Calculated properties

BH3 on clean W(110), undissociated, 0.88 molecules/nm² / rev-vdW-DF2 / shortest B_ads–W_surf bond distance: 2.28 Å